Computed values

Calculations on an O atom (bonded to 2 Ga and 1 Zn; 3.93 Å from the defect) at an O vacancy holding one H (charge -1; as H on metal; the missing O was bonded to 3 In; nearest metals In at 1.6 Å, In at 1.9 Å, In at 2.1 Å, Zn at 3.0 Å and Zn at 3.3 Å) in low-density amorphous structure of InGaZnO4 at 4.75 grams per cubic centimetre with DFT-r2SCAN (remark: such values missed their lab check; a learned potential made the glass; it may ionize in a larger cell; metals trap two of the electrons, and in HSE06 such forms are almost never as stable as charge +1) yield a quadrupole coupling C_Q of ¹⁷O of 5.30 MHz and a field-gradient asymmetry η of 0.47.